| Formula | Space group | System | Theory | Result |
|---|---|---|---|---|
| BaSrSb | F-43m | 121Sb Mössbauer spectrum | r2SCAN+rVV10 | chemical isomer shift of antimony with respect to InSb 1.32 mm/s; Sb Mössbauer quadrupole coupling constant e²qQ 0.00 mm/s |
| Ti5Ir6Al | Immm | - | r2SCAN meta-GGA | calculated band-gap energy 0.0 eV |
| LaTc2C2 | Fddd | - | r2SCAN meta-GGA | electric field gradient (EFG) V_zz at lanthanum nuclei -3.63 ×10²¹ V/m²; La quadrupolar asymmetry parameter η_Q 0.27; unsigned quadrupole coupling constant (QCC) of La 18.1 MHz; La NQR frequency ν_NQR (highest line) 3.84 MHz; electric field gradient (EFG) V_zz at technetium nuclei 10.4 ×10²¹ V/m²; Tc quadrupolar asymmetry parameter η_Q 0.42 |
| Ca-Au-Sn compound Ca₃Au₇Sn₃ | P6₃/m | - | r2SCAN meta-GGA | calculated electronic band gap E_g with SOC included 0.00 eV |